ZrIr₆Al₅ in Cmmm, No. 65 was studied in OFR2 (remark: doubtful: it includes the strain energy of another functional's geometry), where its ΔEf equals -0.92 eV per atom.
K₂Sb₂STe₃ in P1, No. 1 was studied in HSE06, where its calculated E_gap equals 1.65 eV.
S_O in Eu₂OI₂ in Ibam, No. 72 (1 in 6) was studied in HSE06, where its calculated largest eigenvalue gap in the neighborhood of the Fermi level equals 1.502 eV, its calculated ε(lowest unoccupied) − ε(highest occupied) equals 1.502 eV, its total spin magnetic moment of the cell equals 84 Bohr magnetons and its largest on-site spin moment equals 6.806 Bohr magnetons.
The (11-20) surface of AlSiCN in P3m1 (7.7 Å film) was studied in MVS, where its EA equals 2.88 eV.
Ba₃CaAu₂O₄Cl₂ in Pm, No. 6 was studied in HSE06, where its volume equals 24.3 A^3/atom.
V_Hf⁰ (16-fold site) in Hf₃Cr₂Mn₇ in C2/m, No. 12 (36-atom cell) was studied in r²SCAN (remark: doubtful), where its average DOS within approximately ±0.4 eV of the Fermi level equals 0.823 states/eV per atom and its spin polarisation of the electronic states near the Fermi level equals -16.99 %.
Cr₈B₃C in P422, No. 89 was studied in r²SCAN (remark: doubtful: the reference from which the result counts may be unsound), where its ΔEf equals -0.09 eV per atom.
Within PET-OMat-S (machine-learned potential), ordered CoSi₀.₇₅Ge₀.₂₅ in Cm, No. 8 is found to have a polycrystalline shear wave velocity of 3.795 km s⁻¹ and a Debye temperature from elastic constants of 544.2 K.
Ta₆NbCo₆ in R-3m, No. 166 was studied in MACE-MPA-0 (machine-learned potential), where its elastic modulus C44 equals 61.17 GPa, its Poisson's ratio from the Hill-averaged bulk and shear moduli equals 0.342, its polycrystalline longitudinal sound velocity equals 5.007 km s⁻¹, its polycrystalline shear wave velocity equals 2.457 km s⁻¹ and its Debye temperature from elastic constants equals 337.3 K.
Within rMS-RPBEl, Ga_Tl in AgCuTl₂Cl₆ in I4/mmm, No. 139 (1 in 8) is found to have an average DOS within approximately ±0.4 eV of the Fermi level of 0.242 states/eV per atom.
Within HISS, the (110) surface of ordered Hf₀.₅Ti₁.₅Mn in P4/mmm, No. 123 (8.5 Å film) (remark: doubtful: it includes the strain energy of another functional's geometry) is found to have a surface energy γ of 2.49 J/m2.
The (110) surface of Sr₈RhAu₂ in C2/m, No. 12 (7.6 Å film) was studied in r²SCAN, where its ⟨dNN⟩ equals 2.948 angstrom, its slab thickness between the outermost nuclei equals 5.772 angstrom and its closest atom–atom distance equals 2.882 angstrom.
Pd substituting for Cu in TaPtCu4 in F-43m (1 in 16) was studied in AM05, where its average DOS within approximately ±0.4 eV of the Fermi level equals 0.458 states/eV per atom.
Pd₂NiAu in P4/mmm, No. 123 was studied in PBEsol+DMFT, where its largest local d moment surviving at long times in the paramagnet equals 0.792 Bohr magnetons and its largest unscreened (instantaneous) d-shell local moment equals 1.058 Bohr magnetons.
Rb2BaCd2SeS3 in Cm was studied in PBEsol, where its volume equals 30.9 A^3/atom.
Within PBEsol, Cu₂ZnPbSe₄ in Fmm2, No. 42 is found to have a volume of 23.4 A^3/atom.